* monoclinic CuO (C2/c), temperature: 100: r²SCAN+U (remark: without scattering by spins) phonon thermal conductivity κ_ph in the direction where it is highest, from the Boltzmann equation with r2SCAN+U at 100 K 310.93 W/(m·K), orientation-averaged κ_ph at 100 K with all elements monoisotopic (Boltzmann transport, r2SCAN with a Hubbard U correction) 289.09 W/(m·K), κ_L along a at 100 K (BTE, r2SCAN+U) 305.56 W/(m·K), lattice thermal conductivity along the b axis at 100 K (BTE, r2SCAN+U) 264.60 W/(m·K), κ_L along c at 100 K (r2SCAN+U, phonon BTE) 144.11 W/(m·K)